Computed values

freestanding polar orthorhombic (Pmn2_1) HfO2 (011) slab with 3 cation layers, hkl for a 3.4 × 5.1 × 3.8 Å cell, adsorbate-free, P+ and P− faces assigned as cut | r2SCAN on r2SCAN+rVV10 geometries (remark: not checked against measurements; the film left that phase as it relaxed, and what it became depends on the search) | slab energy in excess of the bulk crystal divided by the total area of both surfaces: 1.063 J m⁻² | relative energy with the bulk monoclinic (P21/c) phase set to zero: 605.3 meV per cation | vacuum level of the positively polarized surface relative to the negatively polarized surface: 0.00 eV